Li₉SbAs₂ [Immm]
functional: MACE-MPA-0 (machine-learned potential)
bulk modulus: 40 GPa

AuAg6Zn2 [C2/m]
functional: PET-OMat-S (machine-learned potential)
bulk modulus: 90 GPa

Au₄Ag₂Cd₂Sn [C2/m]
functional: PET-OMat-S (machine-learned potential)
bulk modulus: 83 GPa

Ga4Si2SeS [I-4]
functional: DFT (r2SCAN)
bulk modulus: 66 GPa

Cs2LiMnH6 [P-3m1]
functional: DFT (PBEsol)
bulk modulus: 18 GPa

Co₂PdNi₂ [I4/mmm]
functional: MACE-MPA-0 (machine-learned potential)
bulk modulus: 199 GPa

KNaMnH6 [F-43m]
functional: DFT (r2SCAN)
bulk modulus: 19 GPa

LaFe₂Si [R3m]
functional: DFT (PBEsol)
bulk modulus: 110 GPa